Crystal & Symmetry & Method & Result \\
\hline
PdSnSe$_3$ & C2/m, #12 & r2SCAN+rVV10 & elastic stiffness constant C$_{11}$ 32.7 GPa; elastic stiffness constant C$_{12}$ 11.6 GPa; elastic stiffness constant C$_{13}$ 13.5 GPa; elastic stiffness constant C$_{22}$ 120 GPa; elastic stiffness constant C$_{23}$ 21.2 GPa; elastic stiffness constant C$_{33}$ 37.7 GPa \\
Cu$_5$AgAu$_6$ & Immm, #71 & hybrid DFT (HSE06) & computed bandgap 0.00 eV \\
La$_4$NSe$_2$S & P2/m, #10 & r2SCAN+rVV10 & elastic stiffness constant C$_{46}$ 23.9 GPa \\
Sc2NiIn2Sn4 & Cmmm & DFT (r2SCAN) & average QTAIM charge of Sc 1.43 e; average QTAIM charge of Ni -0.54 e; average QTAIM charge of In 0.06 e; average QTAIM charge of Sn -0.61 e \\
LaPtZn & P-6m2 & DFT (r2SCAN) & La 5d contribution to N(E$_F$) in states per eV per La atom 0.93; La 4f contribution to N(E$_F$) in states per eV per La atom 0.11; Pt 5d contribution to N(E$_F$) in states per eV per Pt atom 0.18; Zn 3d contribution to N(E$_F$) in states per eV per Zn atom 0.007 \\
Cd$_2$BiI & I$\bar{4}$2d, #122 & DFT (r2SCAN) & E$_g$ (r2SCAN, no SOC) 0.31 eV \\
Mg$_2$Pd$_3$Au$_3$ & Pmmm, #47 & DFT (r2SCAN) & interband imaginary permittivity ε″ at 3 eV 9.4; interband imaginary permittivity ε″ at 5 eV 4.8 \\
SrCa$_2$V$_2$O$_8$ & R$\bar{3}$m, #166 & r2SCAN shifted to the HSE06 gap & refractive index n (λ → ∞) 1.99; high-frequency dielectric constant ε$_∞$ 3.94; refractive index n (λ = 589 nm) 2.03; Δn(λ → ∞) 0.027; birefringence at 589 nm 0.029; Abbe number 30 \\
In9GaBi2 & P4/mmm & DFT (r2SCAN) & interband imaginary permittivity ε″ at 3 eV 8.5; interband imaginary permittivity ε″ at 5 eV 1.6 \\
Y$_5$CoTe$_4$ & I4/m, #87 & r2SCAN+rVV10 & Pugh's ratio B/G 1.59; longitudinal elastic wave velocity (v$_l$) 4.15 km/s; transverse elastic wave velocity v$_t$ 2.43 km/s; Debye velocity 2.69 km/s; Debye temp. 263 K; κ$_{ph}$,min 0.54 W/(m·K) \\
Y$_2$NiPd$_3$Ga$_4$ & P$\bar{4}$m2, #115 & DFT (r2SCAN) & V/N 17.8 A^3/atom \\
Ca3Y3Pd4 & Amm2 & DFT (r2SCAN) & interband imaginary permittivity ε″ at 3 eV 6.9; interband imaginary permittivity ε″ at 5 eV 5.2 \\
C$_{20}$H$_{10}$Cl$_2$N$_2$ & C2/c, #15 & r2SCAN+rVV10 & electric field gradient V$_{zz}$ at N -9.91 ×10²¹ V/m²; η$_Q$(N) 0.31; abs(C$_Q$) for N 4.90 MHz; highest nuclear quadrupole resonance frequency of nitrogen 4.05 MHz; electric field gradient V$_{zz}$ at Cl 36.2 ×10²¹ V/m²; η$_Q$(Cl) 0.14 \\
BaMgPd2Ga2 & P-3m1 & DFT (r2SCAN) & interband imaginary permittivity ε″ at 3 eV 4.7; interband imaginary permittivity ε″ at 5 eV 5.7 \\
NiPdCuAl & F-43m & DFT (r2SCAN) & ratio of absorption cross-section to particle volume for a small sphere suspended in water at wavelengths of 400 to 700 nm 24 μm²/μm³; ratio of absorption cross-section to particle volume for a small sphere suspended in water at wavelengths of 700 to 1350 nm 6.0 μm²/μm³ \\
La$_3$Ag$_2$Zn$_2$Si$_4$ & Immm, #71 & DFT (r2SCAN) & real dielectric function ε$_1$(633 nm) 6.1; imaginary permittivity ε″ at 633 nm 17 \\
La$_3$Ni$_2$Al$_7$ & R$\bar{3}$m, #166 & DFT (r2SCAN) & real dielectric function ε$_1$(633 nm) 0.58; imaginary permittivity ε″ at 633 nm 27 \\
Na$_2$RaP$_2$ & I4/mmm, #139 & r2SCAN+rVV10 & E$_{hull}$ 18 meV per atom; cohesive energy 2.93 eV atom⁻¹; D$_{calc}$ 4.38 g/cm^3; spin-orbit-corrected formation energy per atom -0.728 eV atom⁻¹ \\
NdB$_6$ & Pm$\bar{3}$m, #221 & DFT (r2SCAN) & wavelength of the reflectance dip 600 nm; reflectance at the local minimum of the reflection spectrum 4 % \\
SrRh2Zn3 & Cmcm & DFT (r2SCAN) & reflectance at 450 nm 47 %; reflectance at 550 nm 55 %; reflectance at 633 nm 57 %; reflectance at 650 nm 57 % \\
PuOs$_2$ & Fd$\bar{3}$m, #227 & DFT (r2SCAN) & L* (CIELAB colour) 85; CIELAB a* (+ red, − green) 1; b* (CIELAB color) 5; CIE 1976 a,b chroma 5 \\
Y$_3$Te$_2$Se$_2$ & C2/m, #12 & r2SCAN+rVV10 & Y 4d contribution to N(E$_F$) in states per eV per Y atom 0.54; Te 5s contribution to N(E$_F$) in states per eV per Te atom 0.001; Te 5p contribution to N(E$_F$) in states per eV per Te atom 0.061; Se 4p contribution to N(E$_F$) in states per eV per Se atom 0.045 \\
InGa$_3$Sn$_2$ & Cmmm, #65 & DFT (r2SCAN) & gallium 4p occupation number per atom 1.7; E$_F$-referenced center of mass of the occupied Ga 4p partial DOS -4.01 eV; tin 5s occupation number per atom 1.5; E$_F$-referenced center of mass of the occupied Sn 5s partial DOS -6.43 eV; tin 5p occupation number per atom 2.2; E$_F$-referenced center of mass of the occupied Sn 5p partial DOS -3.53 eV \\
Sc3Cu2Ga & P4/mmm & DFT (r2SCAN) & interband imaginary permittivity ε″ at 3 eV 10; interband imaginary permittivity ε″ at 5 eV 9.5 \\